DFT results

[r²SCAN] amorphous In-Ga-Zn oxide (In:Ga:Zn = 3:1:1), O atom (neighbours Ga at 1.80 Å (which has 4 O), In at 2.06 Å (4 O), Zn at 2.06 Å (5 O); 3.22 Å from the defect) at an O vacancy (charge 0; the missing O was bonded to 3 In and 1 Ga; nearest metals Ga at 1.6 Å, In at 1.8 Å, In at 2.4 Å, In at 2.7 Å and In at 3.4 Å) (remark: such values missed their lab check; a learned potential made the glass): quadrupole coupling C_Q of ¹⁷O = 4.97 MHz, field-gradient asymmetry η = 0.64
[transition-state theory on HSE06//r²SCAN+rVV10 with r²SCAN+rVV10's prefactor] Co/AlN(10-10) (single adatom, bare surface) (remark: the same calculation in r2SCAN+rVV10 missed its lab check on barriers; functionals disagree on its spin): rate per path of hopping in the second easiest direction (25 °C) = 2.3e-10 s⁻¹, rate per path of hopping in the second easiest direction (100 °C) = 7.2e-06 s⁻¹, rate per path of hopping in the second easiest direction (250 °C) = 0.95 s⁻¹, rate per path of hopping in the second easiest direction (400 °C) = 660 s⁻¹
[LDA] B-substituted m-phase HfO2 (P21/c) with a B cation fraction of 6.25% and a compensating O-vacancy fraction of 1.56%, σ = 0, single SQS configuration, Hf30B2O63 (remark: not checked against measurements): mean optical permittivity = 4.81
[HSE06] β-Ga2O3 [C2/m], vacancy of Ga next to interstitial H, charge -1, spin 1/2, on the Ga site with 4 O at a mean 1.84 Å, about Cs symmetry, nucleus: O with 2 Ga at 1.98 Å, with the most spin: principal ¹⁷O hyperfine value (smallest in size) = 87.1 MHz, principal ¹⁷O hyperfine value (middle in size) = 89.5 MHz, principal ¹⁷O hyperfine value (largest in size) = -318 MHz, core-polarization part of the isotropic ¹⁷O hyperfine coupling = 116 MHz
[rev-vdW-DF2] gaseous In2(OtBu)6 in the saturated vapor over solid In2(OtBu)6, molecular crystal, space group P-1, 1 formula unit per primitive cell, an ordered model of a disordered crystal (remark: this method missed its lab check on differences between like compounds; melting and decomposition are ignored; this method overstates metal-organics' vapor pressures, on average over tenfold; a very soft mode may overstate the entropy and pressure; this functional's sublimation energies depend on the pseudopotentials): mole fraction (at the temperature where the vapor pressure is 1 Torr) = 1
[RPBE at r²SCAN's lattice] monoclinic hafnia, Sc substituting for Hf neighboring Si substituting for Hf, defect charge -1, C1 point symmetry: mean distance from Si to 3 O neighbours (for the defect's Si) = 1.678 Å
[RPBE//rev-vdW-DF2] Al(CH2CHCH2)(CH3) adsorbate on the Al/Co-terminated CoAl(110) facet (remark: the same calculation in rev-vdW-DF2 missed its lab check): formation energy (against Al(s), CH4(g) and H2(g)) = 2.77 eV
[transition-state theory on HSE06-D3(BJ)//r²SCAN+rVV10] Cu2O(100) model of the Cu native oxide, with 5.6 bridging OH sites per nm², tetrakis(dimethylamido)hafnium adsorbed on a full inhibitor layer of bis(dimethylamino)dimethylsilane (bound by SiMe2(NMe2)2 + H* → SiC4H12N* + C2H7N; 1.4 per nm²), less one molecule per cell,, 1.43 nm² supercell (remark: not checked against measurements; with estimated vibrations): Arrhenius activation energy of molecular desorption (250 °C) = 1.53 eV, log10 of the rate constant of molecular desorption in s⁻¹ (150 °C) = 4.1, log10 of the rate constant of molecular desorption in s⁻¹ (250 °C) = 7.6, log10 of the rate constant of molecular desorption in s⁻¹ (350 °C) = 9.9